Calculated properties

oxidation of the Si–H bond in the silicon cluster model SiH(SiH3)(OH)–H by aqueous H2O2, 1 M etchant, +3 explicit H2O, multi-step oxidation
functional: ωB97M-V/SMD//B3LYP-D4
remark: this method missed its lab check
Gibbs free energy barrier at 25 °C (largest rise from the reactants or any preceding minimum): 123.7 kJ/mol
log10 of the Eyring rate constant per bond (s⁻¹) at 25 °C and 1 M etchant: -8.9
Eyring log(k2/M⁻¹ s⁻¹) per bond at 25 °C and infinite dilution: -8.9

the aqueous cleavage of the Ta-O bond of TaO(OH)2-OTaO(OH)2 (a cluster model of Ta2O5) by F⁻, 6 further explicit waters, etchant at 1 mol/L, a path on which the metal first binds the new group
functional: r2SCAN-D4/SMD//B3LYP-D4
remark: this method missed its lab check; the metal has fewer neighbors than in many solids, so may react far more easily than its film; the metal may hold too few waters; ωB97M-V's barriers on metals are below measured ones; forms with a further bridge, which can be much lower, were left out
Gibbs free energy barrier at 25 °C (largest rise from the reactants or any preceding minimum): 51.1 kJ/mol
log10 of the Eyring rate constant per bond (s⁻¹) at 25 °C and 1 M etchant: 3.8

aqueous cleavage of the Si-N bond of Si(NHSiH3)(OH)2-NHSiH3 (a cluster model of silicon nitride) by the HO2⁻ anion with its O-O bond intact, 3 additional explicit H₂O, etchant at 1 mol L⁻¹, associative reaction path
functional: ωB97M-V/SMD//B3LYP-D4
remark: this method missed its lab check; ωB97M-V's Si-N barriers are far below those from measured etch rates
Gibbs free energy barrier at 25 °C (largest rise from the reactants or any preceding minimum): 60.5 kJ/mol
log10 of the Eyring rate constant per bond (s⁻¹) at 25 °C and 1 M etchant: 2.2
Eyring log(k2/M⁻¹ s⁻¹) per bond at 25 °C and infinite dilution: 3.5

SiH2(GeH3)-H cluster modelling SiGe, with its Si-H bond oxidized by H2O2 + HF in aqueous solution, 3 extra explicit water molecules, etchant 1 M with components pre-complexed, non-lowest alternative, concerted one-step oxidation
functional: ωB97M-V/SMD//B3LYP-D4
remark: this method missed its lab check; probably too high, as this functional overestimates saddles with a long O-O bond
Gibbs free energy barrier at 25 °C (largest rise from the reactants or any preceding minimum): 165.0 kJ/mol